{"compound": "CsP3Si2", "space_group": "P-4m2", "method": "r2SCAN", "V/N [Å3/atom]": 23.2}
{"compound": "AlNaSe2", "space_group": "I-42d", "method": "r²SCAN+rVV10", "density [g/cm^3]": 3.37, "energy above the convex hull of competing phases [meV per atom]": -54, "cohesive energy (E_coh) [eV atom⁻¹]": 3.78}
{"compound": "Cl3Cs4Te2", "space_group": "P4/mmm", "method": "r²SCAN+rVV10", "magnetization M [μB per atom]": 0.00}
{"compound": "BaBiNa", "space_group": "P-62m", "method": "r²SCAN+rVV10", "electron effective mass for density of states calculations [m₀]": 0.12, "effective electron mass m_n* in the direction of lowest mass [m₀]": 0.12, "m*_e along the heaviest axis [m₀]": 0.18, "energy separation to the next conduction band at the CBM [eV]": 0.20, "m*_DOS,h [m₀]": 0.42, "minimum eigenvalue of the hole effective-mass tensor [m₀]": 0.14}
{"compound": "ordered MgIn0.5Ga0.5", "space_group": "P4/mmm", "method": "r2SCAN", "density [g/cm^3]": 4.70, "energy above the convex hull of competing phases [meV per atom]": 37, "cohesive energy (E_coh) [eV atom⁻¹]": 2.28, "Fermi-level density of states [per eV per atom]": 0.33}
{"compound": "Zr2BSe", "space_group": "P63/mmc", "method": "r2SCAN", "magnetization M [μB per atom]": 0.00}
{"compound": "Sc3Ru", "space_group": "I-42m", "method": "r²SCAN, from the Fermi surface", "average unscreened plasma frequency [eV]": 1.66}
{"compound": "BrCl2Zr", "space_group": "Cmcm", "method": "r²SCAN, from the optical spectrum", "Drude plasma energy ħω_p [eV]": 2.56}
{"compound": "Tl2(BH4)Br", "space_group": "R3m", "method": "r²SCAN+rVV10", "density [g/cm^3]": 5.69, "cohesive energy (E_coh) [eV atom⁻¹]": 3.01}
{"compound": "Na3(SeO3)F", "space_group": "R3m", "method": "r2SCAN", "V/N [Å3/atom]": 14.9}
{"compound": "La7Lu", "space_group": "Fm-3m", "method": "r²SCAN+rVV10", "enthalpy of formation [eV atom⁻¹]": 0.02}
{"compound": "schafarzikite-type O4Sb2Zn", "method": "r²SCAN+rVV10", "largest principal effective mass of holes [m₀]": 2.65, "energy separation between the highest and second-highest valence bands at the VBM k-point [eV]": 0.11, "smallest vertical gap to the next band up among states near the conduction band edge [eV]": 0.00, "minimum splitting between the top two valence bands near the VBM [eV]": 0.00, "magnitude of the exchange splitting of the conduction band edge [eV]": 0.00, "magnitude of the exchange splitting of the valence band edge [eV]": 0.00}
{"compound": "CoCuS4", "space_group": "P2_1/c", "method": "r2SCAN", "remark": "the magnetic order is undecided", "maximum local magnetic moment [μ_B]": 0.77, "magnetisation μ_0M [T]": 0.05, "abs((N_↑ − N_↓)/(N_↑ + N_↓)) at E_F [%]": 58, "energy of the lowest non-ferromagnetic order relative to the ferromagnetic state [meV per magnetic atom]": 3}
{"compound": "ReTi2", "space_group": "P-3m1", "method": "PBE", "magnetization M [μB per atom]": 0.00}
{"compound": "La2O2Te2Zn", "space_group": "P-4m2", "method": "r2SCAN", "magnetization M [μB per atom]": 0.00}
{"compound": "AsBrSr", "space_group": "P2_1/m", "system": "gap: HSE06, wavelength: 589, thickness: 500", "method": "r²SCAN+rVV10 with independent particles and HSE06's gap", "polarization anisotropy of the absorption onset [eV]": 1.12, "absorption coefficient at 589 nm [per μm]": 0.59, "theoretical maximum solar cell efficiency for a film 500 nm thick [%]": 7.7, "ion-clamped dielectric constant within the independent-particle approximation (IPA)": 6.92}
{"compound": "IrSiTh", "space_group": "Pnma", "method": "r2SCAN", "density [g/cm^3]": 12.90, "energy above the convex hull of competing phases [meV per atom]": 106, "cohesive energy (E_coh) [eV atom⁻¹]": 6.91, "Fermi-level density of states [per eV per atom]": 0.40}
{"compound": "Na2NiP2", "space_group": "Cmcm", "method": "r²SCAN, of the electrons alone, at long wavelengths", "optical birefringence": 2.264, "real part of the refractive index": 3.830}
{"compound": "Br3CaI3Mg2", "space_group": "P31m", "method": "r²SCAN+rVV10", "magnetization M [μB per atom]": 0.00}
{"compound": "rhombohedral FLaO", "space_group": "R-3m", "method": "r²SCAN, of the electrons alone, at long wavelengths", "real part of the refractive index": 1.770, "optical birefringence": 0.173}
{"compound": "BF5Na2", "space_group": "P2_1/c", "system": "NM calculation", "method": "r²SCAN+rVV10", "enthalpy of formation [eV atom⁻¹]": -3.12}
{"compound": "GaPd2Sr", "space_group": "R-3m", "system": "wavelength: 800, thickness: 10", "method": "PBEsol", "minimum ħω_p over polarizations [eV]": 3.25, "intermediate-to-maximum principal plasma frequency ratio": 1, "optical reflectivity at a wavelength of 800 nm [%]": 69, "−ε_1/ε_2 at 800 nm": 1.88, "L* colour parameter": 76, "CIELAB red–green component": -1}
{"compound": "CaNNbO2", "space_group": "Cc", "method": "r²SCAN+rVV10", "calculated lowest direct bandgap [eV]": 2.57}
{"compound": "O6Ra2TeZn", "space_group": "Fm-3m", "method": "r2SCAN", "static dielectric constant ε_0": 21.9}